MgRuO4 in I41/a by DFT-r2SCAN => volumetric mass density 4.951 g/cc, average nearest-neighbour interatomic distance 1.858 Å, lattice parameter along the a axis 4.881 Å, length of lattice vector c 10.66 Å, average distance from the Mg site to its 8 nearest neighbors 2.226 Å
dipotassium monoxide in Pnma, #62 by DFT-r2SCAN => volumetric mass density 2.629 g/cc, average nearest-neighbour interatomic distance 2.669 Å, lattice parameter along the a axis 6.829 Å, unit-cell parameter b 4.293 Å, length of lattice vector c 8.117 Å, mean distance between the K site and its first-shell neighbors 2.730 Å [experiment: K2O (phase not stated): density 2.32 g/cm³ (293 K, cubic)]